Calculated properties

Q: What does RPBE ΔSCF on r²SCAN+rVV10 geometries give for an O atom (bonded to C and Si) of intact adsorbed Si(OEt)4 on pristine W(110) (0.88 nm⁻² coverage) (remark: not checked against measurements; partly dissociated, with a bond stretched by over 18%; at best metastable, as a reacted form is lower; the hole is probably overscreened in this small cell)?
A: The core-level O 1s binding-energy shift (relative to O bonded to C and Si in gaseous Si(OEt)4, after adding the adsorbate-free surface's work function) is -0.52 eV.

Q: What does rev-vdW-DF2 give for the transition state for diffusion of F into the Si-terminated hexagonal MoSi2(10-11) surface (the most weakly bound atom of an adsorbed layer of 9.8 F atoms/nm² (7 per cell), with the others left on the surface, between its most stable site up to 2.15 Å deep and that 2.15 to 4.3 Å deep)?
A: The height of F relative to the top atomic plane of the clean surface is -3.26 angstrom, the nearest-neighbor F–Si distance is 1.91 angstrom, the nearest-neighbor F–Mo distance is 2.14 angstrom, the d(F–F) to the nearest other atom of the adlayer is 5.47 angstrom and the QTAIM charge of F is -0.95 e.

Task: estimate the HSE06 on r²SCAN geometries result for an In atom (bonded to 5 O at 2.06 to 2.18 Å) in amorphous In-Ga-Zn-O (In:Ga:Zn = 2:3:1) (pristine, quenched model 7) (remark: such values missed their lab check, which had only other elements; a learned potential made the glass).
Answer: ¹¹⁵In NMR quadrupolar coupling parameter C_Q 114 MHz

Q: What does HISS + transition-state theory with a kT/h prefactor give for oxygen vacancy near the SiO2/GaN(1-100) interface (0.7 Å into the amorphous SiO2 from interface 1, total charge +2, reaction: H in the O vacancy + H on a nearby anion → the vacancy + H2) (remark: one path at one site in one model; the H2 is bound to the site; not checked against measurements)?
A: The log10 of the ZPE-corrected forward rate constant in s⁻¹ at 125 °C is 6.4, the log10 of the ZPE-corrected forward rate constant in s⁻¹ at 400 °C is 9.3, the log10(k_reverse [s⁻¹]) at 125 °C, incl. ZPE is 3.4 and the log10(k_reverse [s⁻¹]) at 400 °C, incl. ZPE is 7.5.

Q: What does transition-state theory on RPBE with rev-vdW-DF2's prefactor give for one adsorbed Si atom on the bare (110) surface of RuO2 (remark: the same calculation in r2SCAN+rVV10 missed its lab check on barriers; the slab's magnetism may be an artefact)?
A: The rate constant k_hop(25 °C) per path, second easiest direction is 1.4e-15 s⁻¹, the rate constant k_hop(100 °C) per path, second easiest direction is 4.4e-10 s⁻¹, the rate constant k_hop(250 °C) per path, second easiest direction is 0.00084 s⁻¹ and the rate constant k_hop(400 °C) per path, second easiest direction is 2.6 s⁻¹.

Q: What does r²SCAN+rVV10 give for the etch step (*O)SiF3 + CF3(g) → *O• + SiF3(CF3)(g) (CF3• breaking the last Si-O back bond, from the Si side; once the site has reacted with 2 HF) on (101)-oriented SiO2 in the alpha-cristobalite phase with 4.9 surface F atoms per nm² (1.63 nm² supercell) (remark: not checked against measurements)?
A: The initial-state adsorption energy E_ad (negative for binding) is -0.18 eV, the ΔE (separated reactants → separated products) is 2.65 eV, the adsorbed product complex energy with respect to the isolated reactants is 2.21 eV and the desorption energy E_des of the volatile product is 0.44 eV.

Task: estimate the PBE0-D3(BJ) on a saddle from the learned potential OrbMol-v2 result for the gas-phase silylation reaction MoI4 + Si2H6 → Mo(SiH3)I3 + SiH3I (remark: not checked against measurements; DFT didn't confirm this saddle).
Answer: electronic energy of the transition state with respect to the separated reactants, triplet pathway 69.2 kJ mol⁻¹

Task: estimate the HSE result for substitutional Ca on the Ga site in β-Ga2O3 (charge +1, spin 1, on the Ga site with 6 O at a mean 2.00 Å, about C1 symmetry, nucleus: Ca with 6 O at 2.16 to 2.31 Å, part of the defect, 2.31 Å from the atom with the most spin).
Answer: ⁴³Ca nuclear quadrupole coupling constant -3.35 MHz, nuclear quadrupole coupling asymmetry η 0.67, Voronoi spin population of the atom -0.002 electrons, site-projected net spin of s character (PAW sphere) -0.002 electrons and N_d↑ − N_d↓ in the atom's PAW sphere -0.003 electrons